First-principles data

| crystal | space group | system | functional | remark | result |
|---|---|---|---|---|---|
| L21 TaCo2Al | - | antimony substitutional on cobalt (Sb_Co), 1-in-16 replacement | r²SCAN | - | energy of substitution 3.86 eV |
| HfPtPd2 | I4/mmm | (100) surface, 5.9 Å film | r2SCAN+D3(BJ) | - | surface energy per unit area 2.59 J/m² |
| Ge2Si (001) | P2/m | 9.7 Å film with H-terminated surfaces | HSE12s | - | calculated band gap 1.55 eV |
| sigma-Ni2P2O7 | P21/c | - | r²SCAN | not the ground state | net magnetization 0.36 μ_B/atom |
| KBr3 | R-3m | neutral potassium monovacancy (V_K), 32 atoms per supercell | r²SCAN | - | total spin magnetic moment of the cell 0.993 μ_B; maximum atom-resolved spin moment 0.050 μ_B |
| FeCo4Pt (10-10) | P6/mmm | 3.5 Å thick film | HSE06 | doubtful: the cells may be in different spin or electronic states, so their differences needn't come from the stated change | work function 3.78 eV |
| D03 Fe3Ge | - | - | PBEsol+DMFT | - | calculated band gap 0.00 eV |
| Cs2LiAgCl4 | P4mm | - | HSE06+BSE | - | binding energy of the first direct exciton 1.256 eV; spectral position of the lowest-energy bright exciton 3.532 eV; strong-absorption onset (α = 10 μm⁻¹) 3.418 eV; reflectivity at 589 nm 8.120 %; RI at 589 nm 1.797 |